DFT results

With rev-vdW-DF2, we obtain for TiCl₃ (titanium(III) chloride) in #2 (remark: the magnetic order is undecided) a largest local moment of 0.72 μ_B, a magnetization of 0.00 T and an E(lowest non-FM order) − E(FM) of 0.0 meV per magnetic atom.

Calculations on MnZnS₂ in #156 with r2SCAN meta-GGA yield a largest local moment of 4.11 μ_B, a magnetization of 0.00 T and an E(lowest non-FM order) − E(FM) of -130 meV per magnetic atom.

Calculations on poitevinite (CuSO₄·H₂O) with DFT (PBE) yield a largest local moment of 0.65 μ_B, a magnetization of 0.00 T and an E(lowest non-FM order) − E(FM) of -2 meV per magnetic atom.

Calculations on VTl₄Br₆ in #229 with r²SCAN+U+rVV10 yield a largest local moment of 2.60 μ_B, a magnetization of 0.00 T and an E(lowest non-FM order) − E(FM) of -1 meV per magnetic atom.